First-principles data

HSE12s gives Ti2Pt3Cu3 (R32) a theoretical band gap of 0.00 eV.
LDA predicts that the (100) surface plane of ZnScMg$_2$ (I4/mmm) (11.3 Å film) has a theoretical band gap of 0.00 eV.
HSE06 predicts that the (10$\bar{1}$0) surface plane of Pd$_2$ZrSb (P6$_3$/mmc) (7.7 Å film) has a theoretical band gap of 0.00 eV.
BLYP gives a (110) film of LaPt (about 13 Å thick) a theoretical band gap of 0.00 eV.
r2SCANh gives AlB2As2Sb (P3m1) a theoretical band gap of 1.03 eV.
r²SCAN gives PdScLiGe (F$\bar{4}$3m) a theoretical band gap of 0.70 eV.
HSE06 gives the (100) surface plane of Al$_2$Ga$_3$InAs$_6$ (C2) (12.1 Å film) a theoretical band gap of 1.57 eV.
r²SCAN predicts that V$_2$HfO$_6$ (C2/m) has a theoretical band gap of 0.71 eV.